{"compound": "low-density amorphous structure of InGaZnO₄ at 5.24 grams per cubic centimetre", "system": "Ga atom (bonded to 5 O; 3.09 Å from the defect) at an O vacancy holding one H (charge -1; as H on metal; the missing O was bonded to 2 In and 1 Zn; nearest metals In at 1.6 Å, In at 1.8 Å, Zn at 2.2 Å, Zn at 2.6 Å and In at 3.4 Å)", "method": "r2SCAN", "remark": "not checked against measurements; a learned potential made the glass; metals trap two of the electrons, and in HSE06 such forms are almost never as stable as charge +1; without the cell's charged background, about 0.2 eV higher per unit of positive charge; with the core hole its sign may differ", "initial-state Ga 1s binding-energy shift (relative to its element's mean in the defect-free film) [eV]": -0.29, "initial-state Ga 1s binding-energy shift (relative to the same atom without the defect) [eV]": 0.28}